According to rev-vdW-DF2, Hf_Si in TiSi(210) (Si/Ti-terminated, site depth 3.4 Å) (b < c < a setting) has a height of the hafnium atom over the uppermost atoms of the pristine surface of -3.11 angstrom, a shift of Hf from its lattice site of 0.37 angstrom, a Hf–Ti NN distance of 2.59 angstrom, a Hf–Si NN distance of 2.60 angstrom, a Bader charge on Hf of 0.22 e and a maximal displacement magnitude among host atoms of 0.41 angstrom.